DFT results

compound & space group & case & method & density of states within about 0.4 eV of the Fermi level [states/eV per atom] \\
\hline
Ta$_{3}$B$_{4}$ & No. 71 & In dopant on a Ta site (InTa) (7-fold site), site fraction 1/15 & r²SCAN & 0.236 \\
Al$_{6}$PtSr & No. 123 & neutral native Sr interstitial (Sr$_\text{i}$), calculated in a cell of 32 atoms & revTPSS & 0.285 \\